r2SCAN+rVV10 run on Cd2TeS in R3m finished: enthalpy of formation = -0.60 eV/atom
HSE06 hybrid DFT run on B-type terbium sesquioxide (remark: 4f levels left out) finished: computed energy band gap = 5.49 eV; vs expt.: Tb2O3 (Ia-3): band gap = 3.8 eV
r2SCAN meta-GGA run on Mg2In7 in C2/m, (11-3) surface finished: specific surface energy = 0.38 J/m2
a fit to the RPA's screening (on r2SCAN's bands) run on Sr2CaBN3 in #123 finished: screening parameter μ = 1.31 Å⁻¹
G₀W₀@r2SCAN run on MgCN2 in R-3m finished: computed minimum direct band gap (G0W0+SOC) = 7.18 eV, computed G₀W₀+SOC gap difference Eg(direct) − Eg(fundamental) = 0.42 eV
HSE06 hybrid DFT run on AlGe3C3N in Pm finished: computed direct gap Eg^dir = 3.77 eV, computed energy gap including spin-orbit interaction = 2.77 eV
HSE06 hybrid DFT run on CaGaON in #29 finished: average volume per atom = 14.0 Å3/atom
r2SCAN with independent particles and HSE06's gap, where absorption reaches 1 per μm run on Cd5TeS4 in #82 finished: photon energy at which the absorption coefficient reaches 1 μm⁻¹ = 2.01 eV
r2SCAN+rVV10 run on Nb2W3 in #139 finished: ⟨ε2^inter⟩ (λ = 800–2500 nm) = 33.8, average C_abs/V of a small sphere in water (λ = 700–1350 nm) = 4.3 μm² per μm³, average C_abs/V of a small sphere in water (λ = 400–700 nm) = 11.4 μm² per μm³
r2SCAN+rVV10 run on Li2C6N9H2Cl in P1 finished: average volume per atom = 10.5 Å3/atom
r2SCAN meta-GGA run on Y8Si11 in #44 finished: magnetization M = 0.00 μB/atom
r2SCANh run on Mg2GeSiN4 in #31 finished: magnetization M = 0.00 μB/atom
r2SCAN meta-GGA run on Pd4Cu5Al in #2, (201) surface plane finished: specific surface energy = 1.57 J/m2
r2SCAN meta-GGA run on LaZnGa3 in #107 finished: enthalpy of formation = -0.59 eV/atom
HSE06 hybrid DFT run on PbBeGeO4 in #173 finished: computed direct gap Eg^dir = 5.20 eV
vdW-DF3-opt2 run on Sb3Te2 in #166 finished: magnetization M = 0.00 μB/atom
r2SCAN+rVV10 run on SO3 (sulfuric anhydride) in #14 finished: max. principal κL (300 K, BTE, r2SCAN) = 5.22 W/m·K
r2SCAN with independent particles and HSE06's gap, where absorption reaches 1 per μm run on Li7TaO6 in #146, gap: HSE06, wavelength: 589, thickness: 500 (remark: by direct transitions alone, 0.23 eV above the indirect gap) finished: photon energy at which the absorption coefficient reaches 1 μm⁻¹ = 6.42 eV
r2SCAN with the gap of HSE06, with independent particles run on Tl2SnO3 in #62 finished: k (film, λ = 365 nm) = 0.80, film n at 365 nm = 3.06
Boltzmann equation in r2SCAN, with Ag's mass set to 300 run on AgInGeSe4 in #82, temperature: 300, mass of: Ag, mass: 300.0 finished: average lattice thermal conductivity at 300 K (BTE, r2SCAN) with the atomic mass of one element changed = 1.25 W/m·K, maximum directional κL at 300 K from the r2SCAN phonon Boltzmann transport equation with one element's mass modified = 1.27 W/m·K, minimum over directions of the lattice thermal conductivity κl at 300 K from r2SCAN Boltzmann transport with mass substitution on one element = 1.21 W/m·K, κ_lat anisotropy ratio (max/min) at 300 K from the r2SCAN phonon BTE with mass substitution on a single element = 1.04, isotopically pure average lattice thermal conductivity at 300 K (r2SCAN, BTE, one element's mass changed) = 1.26 W/m·K, r²SCAN BTE mode-averaged phonon linewidth normalized by frequency at 300 K with mass substitution on one element = 2.46 %
DFT (PBEsol) run on Ba3Al3N5 in P-1, temperature: 300 finished: c-axis lattice thermal conductivity at 300 K (BTE, PBEsol) = 4.18 W/m·K
Ziman's formula (on r2SCAN's electron-phonon coupling, with PBEsol's spin-orbit correction) run on Ta4Nb4Re in #139 finished: r2SCAN phonon-limited temperature coefficient of resistivity α at 300 K with any correction for spin-orbit coupling = 0.358 % per K
r2SCAN meta-GGA run on La2IrAu in #11, (100) surface plane finished: specific surface energy = 0.78 J/m2
Meep, on r2SCAN+rVV10 with the gap of HSE06 run on anti-K2NiF4-type Ca4Bi2O finished: wire grid polarizer contrast ratio at 193 nm = 14.7 dB, wire-grid polarizer transmittance at 193 nm = 27 %